Simulation summary

## monoclinic BiS2(10-1) covered by tetragonal Mg2NF(001)
r2SCAN+rVV10 with HSE06 band edges results
remark: this method missed its lab check
conduction band offset Ec(film) − Ec(substrate): 2.68 eV

## 1T-TaSe2 contact to 1L-PdS2
r2SCAN+rVV10 results
sheet-induced vacuum level shift: -0.053 eV